Calculated properties

With DFT-PBEsol, we obtain for Ni on the Pd site (Ni_Pd) in B20 PdAl (1 in 16) a substitution energy E_sub of 0.76 eV. With DFT (LDA), we obtain for Cl on the Te site (Cl_Te) (next to 3 Hg and 1 Mg) in MgHg2STe2 (Cm, monoclinic) (1 in 12) (remark: doubtful: it includes the strain energy of another functional's geometry) a substitution energy E_sub of -0.46 eV. Calculations on H on the O site (H_O) in Li2O (dilithium oxide) (Fm-3m, cubic) (1 in 16) with WC (remark: doubtful: it includes the strain energy of another functional's geometry) yield a substitution energy E_sub of 7.25 eV. Calculations on Ir on the Hf site (Ir_Hf) in 1T-hafnium(IV) telluride (P-3m1, trigonal) (1 in 9) with rVV10 yield a substitution energy E_sub of 2.30 eV.